Calculated properties

| Formula | System | Method | Remark | Result |
|---|---|---|---|---|
| amorphous SiO2 after drying, with exposed, strained Si and a free OH coverage of 1.4 per nm² | reaction SiCl4 → SiCl3* + Cl*, cell footprint 1.45 nm², gas pressure set to 10 Pa | transition-state theory on optB88-vdW//r²SCAN+rVV10 | r2SCAN+rVV10 missed its lab check on sticking probabilities; one patch of a glass that a learned potential made; the slab has a lower form; with estimated vibrations | log10(net TOF / s⁻¹) at 150 °C, without competing reactions -5.2; log10(net TOF / s⁻¹) at 250 °C, without competing reactions -4.3; log10(net TOF / s⁻¹) at 350 °C, without competing reactions -3.6; log10(net TOF / s⁻¹) at 450 °C, without competing reactions -3.1 |
| amorphous Si3N4 with 4.3 NH2 and 4.3 NH per 100 Å² of surface | reaction Ru(tmm)(CO)3 → Ru(tmm)(CO)2* + CO (Ru(tmm)(CO)3 = tricarbonyl(trimethylenemethane)ruthenium) at a full inhibitor layer of dichlorodimethylsilane (bound by SiMe2Cl2 + H* → SiC2H6Cl* + HCl; 2.6 per nm²), less one molecule per cell,, cell footprint 1.16 nm², gas pressure set to 10 Pa | transition-state theory on rev-vdW-DF2//r²SCAN+rVV10 | not checked against measurements; an unconfirmed saddle; its edge-sharing tetrahedra may be unusually reactive; one patch of a glass that a learned potential made; the slab has a lower form; with estimated vibrations | log10(net TOF / s⁻¹) at 150 °C, without competing reactions -17.1; log10(net TOF / s⁻¹) at 250 °C, without competing reactions -13.8; log10(net TOF / s⁻¹) at 350 °C, without competing reactions -11.6 |
| clean ruthenium (0001) surface | reaction Ru(EtCp)2 → C14H17Ru* + H* (by C-H scission; Ru(EtCp)2 = bis(ethylcyclopentadienyl)ruthenium) at a full inhibitor layer of trimethoxy(propyl)silane (bound by Si(nPr)(OMe)3 → SiC6H15O3* + ½ H2; 1.9 per nm²), cell footprint 1.57 nm², gas pressure set to 10 Pa | transition-state theory on rev-vdW-DF2//r²SCAN+rVV10 | not checked against measurements; an unconfirmed saddle; assumes that the H is carried off; with estimated vibrations | log10(net TOF / s⁻¹) at 150 °C, without competing reactions -14.4; log10(net TOF / s⁻¹) at 250 °C, without competing reactions -12.0; log10(net TOF / s⁻¹) at 350 °C, without competing reactions -10.3 |
| amorphous Al2O3 substrate (OH density 7.2/nm²) after the Ru(EtCp)2 precursor chemisorbs on O-H* and loses one ligand as EtCpH to leave O-Ru(EtCp)* | reaction Ru(EtCp)* + H2 → RuH(EtCp)* + H* (with that H on an atom that held the fragment), cell footprint 1.11 nm², gas pressure set to 10 Pa | transition-state theory on optB88-vdW//r²SCAN+rVV10 | not checked against measurements; one patch of a glass that a learned potential made; the adsorbed molecule has a nearly broken bond; the product can fall back, so it assumes a further step that takes 1 s; the slab has a lower form | log10(net TOF / s⁻¹) at 150 °C, without competing reactions -15.6; log10(net TOF / s⁻¹) at 250 °C, without competing reactions -14.7; log10(net TOF / s⁻¹) at 350 °C, without competing reactions -14.0; log10(net TOF / s⁻¹) at 450 °C, without competing reactions -13.6 |